Simulation summary

Al3Sc (space group No. 221), random distribution of Ta on the Sc sublattice, 5.8 per 100 lattice sites, or 23% of the Sc sites by r²SCAN on PBEsol geometries -> approximate Sc share of the projected DOS at the Fermi level 45 %, approximate Al share of the projected DOS at the Fermi level 28 %, approximate Ta share of the projected DOS at the Fermi level 28 %
Rh (space group Fm-3m), randomly placed Mo atoms on Rh sites, 5.8 per 100 lattice sites by r²SCAN on PBEsol geometries -> approximate Rh share of the projected DOS at the Fermi level 96 %, approximate Mo share of the projected DOS at the Fermi level 4 %
Ta (space group No. 229), random distribution of Br on the Ta sublattice, 3.0 per 100 lattice sites by r²SCAN on PBEsol geometries -> approximate Ta share of the projected DOS at the Fermi level 100 %, approximate Br share of the projected DOS at the Fermi level 0.0 %
W (space group No. 229), random distribution of Mo on the W sublattice, 6.0 per 100 lattice sites by r²SCAN on PBEsol geometries -> approximate W share of the projected DOS at the Fermi level 93 %, approximate Mo share of the projected DOS at the Fermi level 7 %